Formula; Symmetry; System; Method; Result
BaLaTe2; R-3m; +2% biaxial strain in the (0001) plane, other dimensions held; vdW-DF-cx; calculated band gap 0.00 eV
TiSi₄TaC₆; P3m1; +2.4% biaxial strain in (101̄0), no Poisson relaxation; DFT (PBEsol); "strain energy per atom 19.47 meV per atom; average of the two in-plane principal stresses (tension taken as positive) 10.91 GPa"